{"formula": "monoclinic V3Si5As", "sg": "C2", "case": "(001) face", "xc": "r2SCAN+rVV10", "surface energy [J m⁻²]": 2.10}
{"formula": "orthorhombic MgSiN2", "sg": "Pna21", "case": "(010) face", "xc": "r2SCAN", "r²SCAN adsorption energy E_ads of molecularly adsorbed CH4 [eV]": -0.20}
{"formula": "triclinic Re2WRuNi2O11F", "sg": "P-1", "xc": "r2SCAN", "formation enthalpy [eV atom⁻¹]": -1.66}
{"formula": "HfNbC2", "sg": "P4/mmm", "case": "face: (0 0 1)", "xc": "r2SCAN", "surface energy γ of the (001) face with its energetically favored termination [J m⁻²]": 1.73, "work function of the most stable (001) termination [eV]": 3.56}
{"formula": "La3YTe6", "sg": "R3", "xc": "r2SCAN+rVV10", "formation enthalpy [eV atom⁻¹]": -1.72}
{"formula": "La2CdAs4", "sg": "Cm", "xc": "r2SCAN", "crystal density [g/cm^3]": 6.38, "E_coh [eV atom⁻¹]": 3.99, "DOS(E_F) [per eV per atom]": 0.108}
{"formula": "monoclinic Mo5Hf3Si4", "sg": "Pm", "xc": "r2SCAN", "atomic volume [Å³/atom]": 16.0}
{"formula": "V8Ru4Pd3", "sg": "I4/mmm", "xc": "r2SCAN", "crystal density [g/cm^3]": 9.02, "E_coh [eV atom⁻¹]": 5.26, "DOS(E_F) [per eV per atom]": 0.729}
{"formula": "monoclinic AgCu2Na2KP2", "sg": "P2/c", "xc": "r2SCAN", "crystal density [g/cm^3]": 3.85, "decomposition energy (negative if stable) [meV/atom]": 1, "E_coh [eV atom⁻¹]": 2.97}
{"formula": "Ag16Cd7Mn2Sn7Te24S6I2", "sg": "Cm", "xc": "r2SCAN+rVV10", "remark": "the magnetic order is undecided", "magnetization M [μ_B/atom]": 0.00}
{"formula": "Al2Si6C7O", "sg": "Pmc21", "xc": "r2SCAN", "bulk modulus B_0 [GPa]": 211}
{"formula": "NaSiO(OH)3", "sg": "P-31c", "xc": "r2SCAN+rVV10", "crystal density [g/cm^3]": 2.29, "decomposition energy (negative if stable) [meV/atom]": 27, "E_coh [eV atom⁻¹]": 4.60}
{"formula": "monoclinic Rh2BiTe3", "sg": "P21/m", "xc": "r2SCAN", "bulk modulus B_0 [GPa]": 75}
{"formula": "La6IrGa2", "sg": "P-62m", "case": "(10-10) surface", "xc": "PBEsol", "surface energy [J m⁻²]": 0.87}
{"formula": "rhombohedral GaScO3", "sg": "R-3", "xc": "HSE06+D3", "calculated minimum direct band gap [eV]": 6.40, "calculated energy gap including spin-orbit interaction [eV]": 6.31, "crystal density [g/cm^3]": 5.20, "decomposition energy (negative if stable) [meV/atom]": 52}
{"formula": "cubic Ca2C3", "sg": "Pa-3", "xc": "r2SCAN+rVV10", "magnetization M [μ_B/atom]": 0.00}
{"formula": "rhombohedral Ca2TiSnS6O24", "sg": "R3", "xc": "r2SCANh", "magnetization M [μ_B/atom]": 0.00}
{"formula": "BaCaCo2Si2", "sg": "Pmma", "xc": "r2SCAN", "bulk modulus B_0 [GPa]": 31}
{"formula": "pyrochlore Ce2La2O7", "xc": "r2SCAN+rVV10", "atomic volume [Å³/atom]": 15.8}
{"formula": "VW2B4", "sg": "Immm", "xc": "r2SCAN", "shear modulus μ [GPa]": 220, "elastic modulus (E) [GPa]": 538}
{"formula": "SrLaPd2", "sg": "Pmmn", "xc": "r2SCAN", "magnetization M [μ_B/atom]": 0.00}
{"formula": "monoclinic Ca2Li3PN4", "sg": "C2/m", "xc": "r2SCAN+U ΔSCF, scaled to measurement", "estimated position of the lowest-energy 4f–5d absorption of trivalent cerium [eV]": 1.46}
{"formula": "tetragonal ordered Mg0.6Hg0.4Se", "sg": "I-4m2", "xc": "r2SCAN+rVV10", "formation enthalpy [eV atom⁻¹]": -0.95}
{"formula": "HfSn6O8", "sg": "R-3", "xc": "r2SCAN", "magnetization M [μ_B/atom]": 0.00}
{"formula": "LiCu3MgSi2S7", "sg": "Cc", "case": "(130) surface", "xc": "r2SCAN", "surface energy [J m⁻²]": 0.45}
{"formula": "monoclinic BiNdBa2O6", "sg": "P21/c", "xc": "r2SCAN", "crystal density [g/cm^3]": 7.19, "decomposition energy (negative if stable) [meV/atom]": -70}
{"formula": "tetragonal WTi4Si5As5", "sg": "P4/n", "xc": "r2SCAN", "atomic volume [Å³/atom]": 15.5}
{"formula": "cubic YCa3F9", "sg": "Pm-3m", "xc": "r2SCAN+rVV10", "atomic volume [Å³/atom]": 12.7}
{"formula": "Mg16Cd7SnSe8S16", "sg": "Pm", "xc": "DD-RSH-CAM with spin-orbit coupling", "calculated energy band gap [eV]": 2.60}
{"formula": "tetragonal Pt2PdCo", "sg": "P4/mmm", "xc": "r2SCAN", "atomic volume [Å³/atom]": 14.4}
{"formula": "BeSiSb2", "sg": "I-42d", "xc": "DD-RSH-CAM with spin-orbit coupling", "calculated DD-RSH-CAM E_g(min. direct) − E_g(fundamental) [eV]": 0.42}
{"formula": "RbAcTa2O7", "sg": "P4/mmm", "xc": "r2SCAN", "magnetization M [μ_B/atom]": 0.00}